Task: estimate the WC result for Hf7TiC5 [Cm].
Answer: mean density of states in a window of roughly ±0.4 eV centred on EF 0.430 states/eV per atom

Q: What does rev-vdW-DF2 give for a two-dimensional structure of ZrTaS2Se2 [Pm, no. 6] (2 layers thick) (remark: doubtful)?
A: The mean density of states in a window of roughly ±0.2 eV centred on EF is 0.404 states/eV per atom.

Q: What does PET-OMat-S+D3(BJ) (machine-learned potential) give for In5GaTe3Se3 [Cm, no. 8]?
A: The E_form is -0.4 eV per atom.

Task: estimate the HSE06 hybrid DFT result for SiC3 [R3m] (under -0.75% of biaxial strain in the (0001) plane ({111} on the underlying cubic axes)).
Answer: calculated largest gap near EF 2.251 eV and calculated HOMO-LUMO gap 2.251 eV

Q: What does PET-MAD-S 1.6 (machine-learned potential) give for Sc3Al2InN6 [Cm, no. 8]?
A: The atomic volume is 11 Å3/atom.

Q: What does DFT (PBEsol) give for a (010)-oriented Al2GeSiO7 surface [Cm, no. 8] (slab thickness = 11.8 Å)?
A: The electron affinity is 4.2 eV.

Q: What does PBE+D3 give for the (001) surface plane of high-temperature clinoenstatite (magnesium metasilicate) [C2/c, no. 15] (slab thickness = 4.9 Å)?
A: The IP is 5.6 eV.

Task: estimate the r2SCAN meta-GGA result for ullmannite-type PdSbSe.
Answer: mean density of states in a window of roughly ±0.4 eV centred on EF 0.375 states/eV per atom

Q: What does revPBE+D3(BJ) give for a (11-20)-oriented LaLuCO surface [R3m, no. 160] (slab thickness = 3.6 Å)?
A: The electron affinity is 1.7 eV.

Q: What does DFT (PBEsol) give for a neutral Ge vacancy in GeSiO4 [Cmmm] (24-atom cell) (remark: doubtful: the moment doesn't fit the electron count, so bands are partly filled on this k-mesh)?
A: The net μ_spin per cell is 3.372 Bohr magnetons and the maximum spin magnetic moment on a single atom is 0.620 Bohr magnetons.

Q: What does HSE06@PBE give for a (11-20)-oriented yttrium monoaluminate surface [R-3c, no. 167] (slab thickness = 10.6 Å)?
A: The calculated direct band gap is 5.641 eV.

Q: What does PBEsol0 give for Ge3Si5 [Amm2] (under +4.5% of biaxial strain in the (001) plane) (remark: doubtful)?
A: The calculated largest gap near EF is 0.939 eV and the calculated HOMO-LUMO gap is 0.939 eV.

Q: What does DFT (PBEsol) give for Sb substituting for S (site 2 of 2) in Na2AgIn3S6 [C2/m] (1 in 18)?
A: The lattice parameter a is 6.610 angstrom, the b lattice parameter is 11.43 angstrom, the lattice parameter c is 6.902 angstrom, the ⟨d⟩ from the doped site to its 6 NNs is 2.886 angstrom and the per-atom volume change ΔV/V0 is 2.540 %.

Task: estimate the MACE-MPA-0 (machine-learned potential) result for a (11-20)-oriented nickel trialuminide surface [R-3m, no. 166] (slab thickness = 5.7 Å).
Answer: specific surface energy 1.2 J/m2

Task: estimate the HSEsol result for TiSiO4 [Pmn21].
Answer: calculated energy gap 3.1 eV

Q: What does HSE06 hybrid DFT give for a (10-10)-oriented In6PN5 surface [P31m, no. 157] (slab thickness = 5.5 Å)?
A: The electron affinity is 4.0 eV.